Calculated properties

With G0W0 with spin-orbit coupling, we obtain for InAl2N3 in Cmc2_1, #36 a computed energy band gap of 4.0 eV.
With r2SCAN meta-GGA, we obtain for SrNb5Se8 in C2/m, #12 a current spin polarization (I_maj − I_min)/(I_maj + I_min) of 0.00 %, a minimum plasma frequency over all directions of 0.54 eV, an ω_p (maximum over directions) of 2.97 eV, a resistivity–MFP product of 59.4 10⁻¹⁶ Ω m², a ρ × λ (best axis) of 21.7 10⁻¹⁶ Ω m² and a resistivity scaling figure of merit ρ_0 × λ (worst axis) of 571.0 10⁻¹⁶ Ω m².
Calculations on K2CuVS4 in Fddd, #70 with HSE06 with spin-orbit coupling where it matters, averaged at 300 K, over all directions yield an average hole effective mass (HSE06) of 1.77 m_0.
With a learned potential, quasi-harmonic to first order, on a structure that the potential relaxed and DFT didn't, we obtain for ScTi4S8 in R-3m a thermal expansion coefficient along the c axis at 300 K from a machine-learned potential of 11.8 ppm/K.
Calculations on a (310) slab of CaCu4Al8 in I4/mmm, #139 with r2SCAN meta-GGA yield a workfunction of 4.2 eV.
With r2SCAN meta-GGA, we obtain for Y6IrCd5 in Immm, #71 a net spin moment of 0.0 μB per atom.
With Boltzmann equation in r²SCAN+rVV10, with Tm's mass set to 123.2, we obtain for Tm2SnTe in R-3m, #166 (temperature: 300, mass of: Tm, mass: 123.2) (remark: without scattering by electrons; metallic, and in good metals electrons carry most of the heat; the lattice part leaves out scattering by electrons, so may be too high) a r2SCAN Boltzmann-transport lattice thermal conductivity κ_lat at 300 K, averaged over x, y and z, with the mass of one element artificially changed of 12.59 W m⁻¹ K⁻¹, a lattice thermal conductivity along the most conductive direction at 300 K (BTE, r2SCAN, atomic mass of one element changed) of 12.69 W m⁻¹ K⁻¹, a κ_lat along the lowest-conductivity axis (T = 300 K, BTE, r²SCAN, mass of one atomic species changed) of 12.54 W m⁻¹ K⁻¹, a ratio of maximum to minimum directional lattice thermal conductivity at 300 K from the Boltzmann transport equation with r2SCAN and an altered atomic mass for one element of 1.01, a direction-averaged κ_L at 300 K without isotope scattering (r2SCAN phonon BTE, modified atomic mass for one element) of 12.93 W m⁻¹ K⁻¹ and a r2SCAN phonon thermal conductivity in the a direction at 300 K from Boltzmann transport theory with one element's mass artificially altered of 12.54 W m⁻¹ K⁻¹.
With Boltzmann equation in r²SCAN, we obtain for BaMg2O3 in C2/m, #12 (temperature: 300) a Tr(κ_L)/3 (r2SCAN, T = 300 K) of 5.24 W m⁻¹ K⁻¹, a r2SCAN BTE phonon thermal conductivity κ_ph in the direction of poorest heat conduction at 300 K of 3.63 W m⁻¹ K⁻¹, a highest-to-lowest directional ratio of lattice thermal conductivity κ_l at 300 K obtained by solving the BTE with r2SCAN force constants of 1.97, a mean fractional phonon linewidth at T = 300 K from r²SCAN Boltzmann transport calculations of 2.35 % and a Wigner coherence term as a fraction of the total lattice thermal conductivity at 300 K (r2SCAN, Boltzmann transport) of 7.94 %.